## Mn2Ge2O7 (C2/m)
HSE06 results
calculated lowest direct bandgap: 2.02 eV